compound  symmetry  theory  remark  result
Ca5Ge2N6  C2/m, #12  r2SCAN  -  electron eff. mass (25° off the (100) normal) 0.32 m0; electron effective mass along the b axis 0.37 m0; electron effective mass along [10−1] 0.39 m0
erbium ruthenium oxide (Er5Ru2O12)  C2/m, #12  r2SCAN  -  formation energy per atom -3.07 eV/atom
NiAsO2  R-3m, #166  r²SCAN+U  -  modulus of rigidity (G) 67.9 GPa; modulus of elasticity 177 GPa; Poisson's ratio 0.30; D_calc 6.01 g cm⁻³; bulk modulus 135 GPa; AU 1.5
gold tin selenide (AuSnSe2)  R-3m, #166  r²SCAN+rVV10  -  worst-axis ρ0λ 32.2 ×10⁻¹⁶ Ω m²
La-Y-Ir compound La3YIr8  R3m, #160  r2SCAN  -  mean imaginary part of the interband dielectric function from 800 to 2500 nm 63
C14H13IN2O5  Cc, #9  r²SCAN+rVV10  -  energy above the ground-state hull 311 meV/atom; cohesive energy per atom 4.91 eV/atom; D_calc 1.95 g cm⁻³; formation energy with SOC -0.233 eV/atom
platinum indium arsenide (Pt7InAs2)  I4/mmm, #139  r2SCAN  -  width of the photon-energy range with hyperbolic dispersion 0.00 eV; mean imaginary part of the interband dielectric function from 800 to 2500 nm 40
Y-Mn-Al compound YMnAl4  Pmma, #51  r2SCAN  metallic, and in good metals electrons carry most of the heat  K/μ 1.36; longitudinal elastic wave velocity (vl) 6.69 km/s; shear wave velocity 4.08 km/s; average sound velocity 4.51 km/s; θD 515 K; minimum lattice thermal conductivity κ_min 1.2 W m-1 K-1
ZnMo2O4  P-1  r²SCAN+U  -  pressure coefficient of the band gap dE_g/dP -9.9 meV/GPa; theoretical bandgap volume deformation potential αV 1.48 eV; normalized volume derivative of the magnetic moment, (V/M)(dM/dV) 0.00; bulk modulus 149 GPa
yttrium manganese indium telluride (YMnInTe3)  Pnma, #62  r²SCAN+rVV10  -  mean Bader charge on yttrium atoms 1.83 e; mean Bader charge on manganese atoms 0.85 e; mean Bader charge on indium atoms 0.59 e; mean Bader charge on tellurium atoms -1.09 e
DyAgSi  P-62m  r2SCAN  -  formation energy per atom -0.65 eV/atom
C2H4N8O2Zn  C2/c, #15  r²SCAN+rVV10  -  K0 38 GPa
Nb2PtSe2S4  C2/m, #12  r²SCAN+rVV10  -  stiffness matrix element C46 -2.5 GPa
Ti-W-Ir compound Ti6WIr5  Cmmm, #65  r2SCAN  -  stiffness matrix element C11 358 GPa; stiffness matrix element C12 181 GPa; stiffness matrix element C13 196 GPa; stiffness matrix element C22 360 GPa; stiffness matrix element C23 194 GPa; stiffness matrix element C33 296 GPa
C11H7Br2N5O6  P-1, #2  r²SCAN+rVV10  -  formation energy per atom -0.18 eV/atom
yttrium neptunium nitride (Y2NpN4)  Pbam, #55  r2SCAN  -  avg. Bader vol. (Y) 13.1 Å^3; avg. Bader vol. (Np) 14.7 Å^3; avg. Bader vol. (N) 14.3 Å^3
CoPt2O6  P-31m  r²SCAN+U  -  interband imaginary permittivity ε″ at 0.5 eV 41; interband imaginary permittivity ε″ at 0.75 eV 14; interband imaginary permittivity ε″ at 1 eV 4.5; interband imaginary permittivity ε″ at 1.25 eV 3.8; interband imaginary permittivity ε″ at 1.5 eV 3.9; interband imaginary permittivity ε″ at 2 eV 2.5
rubidium silver manganese bromide (Rb3AgMn2Br9)  P-3m1, #164  r²SCAN+U+rVV10  -  Rb 4p electron count per atom (filled states) 6.0; centroid of the occupied Rb 4p PDOS (EF = 0) -10.09 eV; Ag 4d electron count per atom (filled states) 9.7; centroid of the occupied Ag 4d PDOS (EF = 0) -3.24 eV; Mn 3d electron count per atom (filled states) 5.2; centroid of the occupied Mn 3d PDOS (EF = 0) -3.97 eV
hafnium gallium silicide (Hf4GaSi)  P4/mcc, #124  r2SCAN  -  mean imaginary part of the interband dielectric function from 800 to 2500 nm 28
Mn3Te2Se4  P3m1, #156  r²SCAN+rVV10  -  minimum manganese–selenium bond distance d_min 2.49 Å; minimum manganese–tellurium bond distance d_min 2.69 Å
BaAs  C2/m  r²SCAN+rVV10  -  mean Bader charge on barium atoms 1.26 e; mean Bader charge on arsenic atoms -1.26 e
Mg2Pt2Ga  C2/c  r2SCAN  -  mean Bader charge on magnesium atoms 1.61 e; mean Bader charge on platinum atoms -1.75 e; mean Bader charge on gallium atoms 0.27 e
La4N2Se3  Pnma  HSE06  -  theoretical minimum direct band gap 2.44 eV; theoretical band gap including spin-orbit coupling 2.32 eV
potassium barium neptunium telluride (K2BaNpTe4)  P2/m, #10  HSE06  -  theoretical minimum direct band gap 1.31 eV